Computed values

Sc4AsPS2 [P2/m] was studied in r²SCAN, where its number of electrons in occupied 3p states per P atom equals 4.1, its DOS-weighted average of E − EF over occupied P 3p states equals -3.58 eV, its number of electrons in occupied 3p states per S atom equals 4.8 and its DOS-weighted average of E − EF over occupied S 3p states equals -5.29 eV.
Within r2SCAN+rVV10, Cs3Sb2Br3Cl6 [P-3m1] is found to have an average Bader volume of Cs of 39.7 Å^3, an average Bader volume of Sb of 18.7 Å^3, an average Bader volume of Br of 37.1 Å^3 and an average Bader volume of Cl of 35.1 Å^3.